| Formula | Space group | Case | Theory | Remark | Result |
|---|---|---|---|---|---|
| orthorhombic BaAg₂Te₂ (barium silver telluride) | Pnma, #62 | (010) surface plane, 6.9 Å film | HISS | - | theoretical E_g 1.75 eV |
| tetragonal K₄Ca₄As₃P | I4mm, #107 | - | MS0 | doubtful: it includes the strain energy of another functional's geometry | KCaAs–KCaP mixing energy (P4/nmm endmembers as reference) 0.860 meV per atom |
| tetragonal SnSi₉ (tin silicide) | I4̄, #82 | aluminum on the tin site, 1 in 4 | SCAN+rVV10 | - | theoretical largest eigenvalue gap in the neighborhood of the Fermi level 0.782 eV; theoretical HOMO-LUMO gap 0.000 eV |
| tetragonal intermetallic Ca₂In₈Ga | P4/mmm, #123 | neutral carbon interstitial, 33-atom cell | mBEEF | - | density of states N(E) averaged over approximately E_F ± 0.4 eV 0.422 states/eV per atom |
| tetragonal intermetallic RuCu₂Al₃ | P4/mmm, #123 | (101) surface plane, 14.2 Å film | r²SCAN | - | ⟨d_NN⟩ 2.513 Å; slab thickness between the outermost nuclei 13.01 Å; minimum atomic pair distance r_min 2.446 Å |
| orthorhombic Al₅P₂AsSb₂ | Imm2, #44 | - | PET-OMAD-S (machine-learned potential) | - | lowest q = 0 optical phonon frequency ν_opt (minus sign if imaginary) 57.92 cm-1 |
| monoclinic Sn₂S₃Se | Cm, #8 | - | HSE06@PBE | - | theoretical E_g 1.79 eV |
| orthorhombic Hg₃STe₂ | Imm2, #44 | (010) surface plane, 20.1 Å film | r²SCAN | - | electron affinity (EA) 4.94 eV |
| orthorhombic CuCrSnSe₄ (copper chromium tin selenide) | Imma, #74 | - | PBEsol | - | density of states N(E) averaged over approximately E_F ± 0.4 eV 0.305 states/eV per atom; DOS spin polarization near E_F 20.16 %; largest on-site spin moment 2.662 μ_B |
| tetragonal Ag₂GaSnSe₄ (silver gallium tin selenide) | I4̄, #82 | neutral gallium on the tin site, 40-atom cell, from the pure elements | PET-OMat-S (machine-learned potential) | - | formation energy E_f -0.83 eV |
| rhombohedral Mg₃CdZn₃O₇ (magnesium cadmium zinc oxide) | R3m, #160 | neutral magnesium on the zinc site (site 1 of 3), 42-atom cell, from the pure elements | LDA | doubtful: it includes the strain energy of another functional's geometry | formation energy E_f -2.15 eV |
| ZrHfS3Se | Cm | - | HSE06+D3(BJ) | doubtful: it includes the strain energy of another functional's geometry | heat of formation -1.77 eV per atom |